Computed values

Within vdW-DF, rhombohedral Cd₂AuZn₃ (R3̄m, rhombohedral) is found to have an average DOS within approximately ±0.2 eV of the Fermi level of 0.251 states/eV per atom.
trigonal NiAgPd₂Au₂ (P3m1, trigonal) (keeping the NiAgPd₂In₂ lattice) was studied in HSE06, where its average DOS within approximately ±0.2 eV of the Fermi level equals 0.202 states/eV per atom, its DOS spin polarization near E_F equals -0.59 % and its largest atomic spin magnetic moment equals 1.025 Bohr magnetons.
Within PBEsol, CsCl-type PtTi (at 16 GPa) is found to have an average DOS within approximately ±0.2 eV of the Fermi level of 1.310 states/eV per atom, an average Fermi velocity of 4.234 10⁵ m/s, a single-crystal elastic constant C11 of 212.9 GPa, a single-crystal elastic constant C12 of 302.4 GPa and a single-crystal elastic constant C44 of 77.76 GPa.
Within PBEsol, orthorhombic NbRuO₄ (Cmmm, orthorhombic) (keeping the NbGeO₄ lattice) is found to have an average DOS within approximately ±0.2 eV of the Fermi level of 0.517 states/eV per atom, a DOS spin polarization near E_F of -27.53 % and a largest atomic spin magnetic moment of 0.664 Bohr magnetons.
Within r2SCAN+SOC, rhombohedral V₂WNb₂ (R3̄m, rhombohedral) (keeping the V₂WMn₂ lattice) is found to have an average DOS within approximately ±0.2 eV of the Fermi level of 0.910 states/eV per atom.
Within PBEsol, rhombohedral Co₂AuSn₄ (R3̄m, rhombohedral) (at 5 GPa) is found to have an average DOS within approximately ±0.2 eV of the Fermi level of 0.472 states/eV per atom.
cubic ordered Mg₀.₅Zn₀.₅Pt₃ (Fm3̄m, cubic) was studied in BEEF-vdW, where its average DOS within approximately ±0.2 eV of the Fermi level equals 0.980 states/eV per atom.
Within r²SCAN, Ni4AuIn (C2/m) (on the lattice of Pd4AuIn) is found to have an average DOS within approximately ±0.2 eV of the Fermi level of 1.238 states/eV per atom, a DOS spin polarization near E_F of -70.29 % and a largest atomic spin magnetic moment of 0.758 Bohr magnetons.
rhombohedral TaNb₃Mo₃Al (R3, rhombohedral) was studied in MS-PBEl, where its average DOS within approximately ±0.2 eV of the Fermi level equals 0.605 states/eV per atom.
Within WC, Fe3Co3Pt2Ni2 (Pm) is found to have an average DOS within approximately ±0.2 eV of the Fermi level of 0.852 states/eV per atom, a DOS spin polarization near E_F of -59.17 % and a largest atomic spin magnetic moment of 2.875 Bohr magnetons.
rhombohedral Zn₃Al₄Ga (R3̄m, rhombohedral) (+3.6% [11̄00]/[112̄0] shear strain) was studied in LDA, where its average DOS within approximately ±0.2 eV of the Fermi level equals 0.344 states/eV per atom.
Within r2SCAN+SOC, B19 TiPd (+1% uniaxial strain parallel to [001]) is found to have an average DOS within approximately ±0.2 eV of the Fermi level of 1.017 states/eV per atom and an average Fermi velocity of 3.255 10⁵ m/s.
rhombohedral BeCu₄S₅ (R3m, rhombohedral) (biaxially strained by -0.5% in the (112̄0) plane) was studied in PBEsol, where its average DOS within approximately ±0.2 eV of the Fermi level equals 0.626 states/eV per atom, its strain energy E_s equals 0.412 meV/atom and its average in-plane stress (σ_xx + σ_yy)/2 (tensile > 0) equals -0.663 GPa.
NbF4 (I4/mmm) was studied in rVV10, where its average DOS within approximately ±0.2 eV of the Fermi level equals 0.661 states/eV per atom, its Hill shear modulus equals 35.93 GPa, its aggregate Young's modulus Y (VRH) equals 86.59 GPa, its single-crystal elastic constant C11 equals 280.0 GPa, its single-crystal elastic constant C12 equals 13.90 GPa and its single-crystal elastic constant C13 equals -1.63 GPa.
Within LDA (VWN), hexagonal MoReTe₄ (P6̄m2, hexagonal) (at 6 GPa) is found to have an average DOS within approximately ±0.2 eV of the Fermi level of 0.618 states/eV per atom.
Within rMS-RPBEl, monoclinic LiSe₈ (Cm, monoclinic) (remark: doubtful: the average over energy may be far from the value at the Fermi level itself, and can even change the other way) is found to have an average DOS within approximately ±0.2 eV of the Fermi level of 0.255 states/eV per atom.
Within LDA, tetragonal SnCd₂S₂Se (I4mm, tetragonal) (biaxially strained by +0.75% in the (110) plane) is found to have an average DOS within approximately ±0.2 eV of the Fermi level of 0.165 states/eV per atom.
Within PBEsol, cubic UFe₂In (Fm3̄m, cubic) (remark: doubtful) is found to have an average DOS within approximately ±0.2 eV of the Fermi level of 1.619 states/eV per atom, an average Fermi velocity of 1.656 10⁵ m/s, a DOS spin polarization near E_F of 31.09 % and a largest atomic spin magnetic moment of 1.369 Bohr magnetons.
monoclinic Co₂NiCu₅ (C2/m, monoclinic) was studied in PBEsol, where its average DOS within approximately ±0.2 eV of the Fermi level equals 0.879 states/eV per atom, its DOS spin polarization near E_F equals -61.40 % and its largest atomic spin magnetic moment equals 1.574 Bohr magnetons.
rhombohedral Nb₂W₅ (R3̄m, rhombohedral) was studied in AM05, where its average DOS within approximately ±0.2 eV of the Fermi level equals 0.411 states/eV per atom.
tetragonal Ti₄N₃ (I4/mmm, tetragonal) (at 5 GPa) was studied in PBEsol, where its average DOS within approximately ±0.2 eV of the Fermi level equals 0.522 states/eV per atom.
Within LDA, NbSi3C4 (R3m) is found to have an average DOS within approximately ±0.2 eV of the Fermi level of 0.400 states/eV per atom.
tetragonal FeCo₂PtN (P4/mmm, tetragonal) (biaxially strained by +2% in the (001) plane) was studied in HSE06, where its average DOS within approximately ±0.2 eV of the Fermi level equals 0.186 states/eV per atom, its DOS spin polarization near E_F equals -52.99 % and its largest atomic spin magnetic moment equals 3.272 Bohr magnetons.
hexagonal LaIn₂ (P6/mmm, hexagonal) (keeping the GdIn₂ lattice) was studied in LDA (VWN), where its average DOS within approximately ±0.2 eV of the Fermi level equals 0.666 states/eV per atom and its average Fermi velocity equals 4.479 10⁵ m/s.